Calculated properties

crystal & space group & case & functional & remark & smallest Si-C bond distance at the C core of the dislocation [Å] & d$_{max}$(Si–C) at the C core [Å] \\
\hline
SiC & P63mc & basal 30° Shockley partial, 4H polytype, Burgers vector 1/3⟨1-100⟩, line along ⟨11-20⟩, glide plane (0001), core structure: shuffle set, without the glide set's core column, dipole array with cores 17 Å apart & DFT-r2SCAN & not checked against measurements; the cell has little or no gap, so it may not be converged & 1.79 & 1.96 \\